First-principles data

ScMg3TiSb4 (space group P3m1) was studied in r2SCAN+rVV10, where its density equals 4.89 g/cm3, its energy above the convex hull of competing phases equals 59 meV/atom, its E_coh per atom equals 3.46 eV atom⁻¹ and its total DOS at the Fermi energy equals 0.17 per eV per atom.

Within hybrid DFT (HSE06), Cu3PS4 (space group Pmn21) is found to have a calculated smallest direct band-gap energy Eg,dir of 2.35 eV.

Within hybrid DFT (HSE06), Y2BO3N (space group P3m1) is found to have a calculated energy band gap of 4.59 eV.

Cr5CoGa3 (space group I4mm) was studied in DFT (r2SCAN) (remark: the magnetic order is undecided), where its largest local moment equals 2.93 μB, its magnetisation μ0M equals 0.00 T and its spin polarization ratio at the Fermi energy (absolute value) equals 0.00 %.

Ti3B2 (space group Cmcm) was studied in DFT (r2SCAN), where its E_f equals -0.59 eV atom⁻¹.

ZrNbAl (space group Cm) (no spin) was studied in DFT (r2SCAN), where its E_f equals -0.37 eV atom⁻¹.

Mo2Mn4Ga3C3 (space group Cmcm) was studied in DFT (r2SCAN), where its mean atomic volume equals 12.3 Å³/atom.

Within DFT (r2SCAN), AlTiN (space group P4/nmm) is found to have a mean atomic volume of 11.8 Å³/atom.

AgCuRhTiO4 (space group Pm) was studied in r2SCAN+U (remark: the magnetic order is undecided), where its largest local moment equals 0.31 μB, its magnetisation μ0M equals 0.00 T, its spin polarization ratio at the Fermi energy (absolute value) equals 8 % and its energetic preference for ferromagnetism over the lowest-lying alternative ordering equals 0.0 meV per magnetic atom.

Within DFT (PBEsol), the (01-12) surface plane of Y2Fe3Ru (space group R-3m) is found to have a work function Φ of 3.36 eV.

YCoGaTe5 (space group P-1) was studied in r2SCAN+rVV10, where its mean atomic volume equals 30.1 Å³/atom.

BiInNbTe5 (space group P1) was studied in r2SCAN+rVV10, where its density equals 6.59 g/cm3, its energy above the convex hull of competing phases equals 26 meV/atom, its E_coh per atom equals 3.45 eV atom⁻¹ and its total DOS at the Fermi energy equals 0.10 per eV per atom.